At the HSE06 level, a zinc dopant on an aluminum site in AlFeLa2O6 [C2/m, monoclinic] (sublattice concentration 1/4) (remark: not the ground state; doubtful: it includes the strain energy of another functional's geometry) shows a substitution energy of 6.19 eV.

According to PBEsol, a bismuth dopant on an antimony site (9-fold site) in Pd2Sb [Cc, monoclinic] (sublattice concentration 1/12) has a substitution energy of 0.79 eV.

At the PBEsol level, a lead dopant on an arsenic site in γ-Rh2SrAs2 (sublattice concentration 1/10) shows a substitution energy of 1.28 eV.

According to PET-OMat-S (machine-learned potential), a platinum dopant on an iridium site in Ir2MoMg [P4/mmm, tetragonal] (sublattice concentration 1/16) has a substitution energy of -0.48 eV.